At the r2SCAN+U level, Li$_8$Mn$_3$Si$_4$O$_{15}$ in Cm, monoclinic shows a magnetisation with spins free to turn of 0.00 T and a net moment per magnetic atom with spins free to turn of 0.00 μB. At the r2SCAN+U level, Fe$_3$AlO$_6$ in Ia$\bar{3}$, cubic shows a magnetisation with spins free to turn of 0.00 T and a lead of the lowest order, collinear or not, over parallel spins of 80 meV per magnetic atom. At the DFT (r2SCAN) level, Fe12ThO20 in F23 shows a magnetisation with spins free to turn of 0.00 T and a lead of the lowest order, collinear or not, over parallel spins of 456 meV per magnetic atom. According to DFT (r2SCAN), Mn$_4$C in Pm$\bar{3}$m, cubic has a magnetisation with spins free to turn of 0.57 T and a lead of the lowest order, collinear or not, over parallel spins of 284 meV per magnetic atom. According to DFT (r2SCAN), Mn2CuAl in Fm-3m has a magnetisation with spins free to turn of 1.01 T and a lead of the lowest order, collinear or not, over parallel spins of 90 meV per magnetic atom.